First-principles data

Calculations on monoclinic Ag4Ge2S4TeSe [Cm, monoclinic] with PET-OMat-S (machine-learned potential) yield a mean atomic volume of 25.0 Å³/atom.

Calculations on Zr3S2Te4 [P3m1] with rVV10 yield a mean atomic volume of 28.6 Å³/atom.

Calculations on Ga2TeS [P63mc] with PBEsol+D3(BJ) yield a mean atomic volume of 24.7 Å³/atom.

With DFT (PBEsol), we obtain for Ag2LaYSe4 [P2/m] a mean atomic volume of 23.8 Å³/atom.